At the PW6B95-D3(BJ)//ωB97X-D3(BJ) level, the protolytic elimination of HBr from MoBr4 + HCOOH to form Mo(HCOO)Br3 in the gas phase (remark: the same calculation in ωB97M-V missed its lab check on activation energies) shows an enthalpic barrier at 298 K from infinitely separated reactants along the triplet reaction path of 35.6 kJ/mol. At the PW6B95-D3(BJ)//ωB97X-D3(BJ) level, the gas-phase abstraction Sc(Me-amd)3 + H → Sc(CH3NC(CH2)NCH3)(Me-amd)2 + H2 (Me-amd: N,N'-dimethylacetamidinate) (remark: the same calculation in ωB97M-V missed its lab check on activation energies) shows an enthalpy barrier at 298 K with respect to the free reactants on the doublet potential energy surface of 20.8 kJ/mol.